Computed values

A neutral Si vacancy in Y3Si [Pnma] (32-atom cell) was studied in r2SCAN meta-GGA, where its DOS within ~0.4 eV of EF equals 1.123 states/eV per atom.

SrSn2As2 (11-20) [R-3m, no. 166] (4.2-Å-thick slab) was studied in HISS+SOC, where its calculated band gap equals 0.40 eV.

Within HSE06 hybrid DFT, Hf5ZrRu6 [Cmmm, no. 65] is found to have a DOS within ~0.4 eV of EF of 0.152 states/eV per atom.

Within PET-OMat-S (machine-learned potential), Rh incorporated on the Ir sublattice in MgIrP [P21/c, no. 14] (1/8 substitution) is found to have a substitutional energy of -0.34 eV.

Within r2SCAN meta-GGA, ordered CdS0.5Te0.5 [I-42d, no. 122] is found to have a K0 of 49 GPa.

Within BEEF-vdW, WPt14Pd [P4/mmm] is found to have a DOS within ~0.4 eV of EF of 1.289 states/eV per atom.

Within SevenNet-l3i5 (machine-learned potential), a neutral H interstitial in YTl2GaI6 [R3] (30-atom cell, from the pure elements) is found to have a formation energy E_f of 0.79 eV.

VCo2Ga3 [P4/mmm, no. 123] was studied in PET-OMat-S (machine-learned potential), where its G_VRH equals 65.82 GPa, its Young's modulus (Voigt–Reuss–Hill average) equals 173.3 GPa, its C11 equals 237.9 GPa, its C12 equals 105.1 GPa, its C13 equals 137.9 GPa and its C33 equals 180.9 GPa.

Co3Cu4Al7 [P4/mmm, no. 123] was studied in DFT (PBEsol), where its formation energy from the elements equals -0.39 eV atom⁻¹.

Within r2SCAN meta-GGA, YbCr2Si2 [I4/mmm, no. 139] (remark: 4f moments left out) is found to have a DOS within ~0.2 eV of EF of 0.581 states/eV per atom, a spin polarization near the Fermi level of 45.53 % and a max. atomic spin moment ms of 0.349 Bohr magnetons.

Within r²SCAN+SOC, Ta substituting for Sc (14-fold site) in Sc4PtPd2Zn [R-3m] (1 in 16) is found to have a DOS within ~0.4 eV of EF of 0.674 states/eV per atom.

Within r2SCAN meta-GGA, Cs4CrTe4 [I-42m, no. 121] is found to have an average volume per atom of 49.4 Å^3/atom.